Calculated properties

[HSE06] TiNa₂Se₃ [Imm2]: theoretical band gap = 2.55 eV
[HISS] CuRuW₂ [Cmmm]: theoretical band gap = 0.00 eV
[r2SCAN+rVV10] MnCu4In [F-43m], +1% uniaxial strain along [110]: theoretical band gap = 0.00 eV
[r2SCAN50] MgLuNO [P4/mmm], ε_biax = +3% in the (110) plane, all other strains zero: theoretical band gap = 5.13 eV